Calculated properties

wurtzite-structure GaN containing 4.17 at.% beryllium and 4.17 at.% zirconium relative to total cations, stress-free, one quasi-random Ga44Be2Zr2N48 cell / DFT-PBEsol (remark: not checked against measurements) / static dielectric constant in the c-plane, strain-clamped: 10.50 / ε_33^S (static): 11.82